First-principles data

Formula  Space group  Method  Bulk modulus [GPa]
In4N2PSb  Cm, no. 8  DFT (PBEsol)  71
CdHgZn2Se4  R3m, no. 160  DFT (PBEsol)  57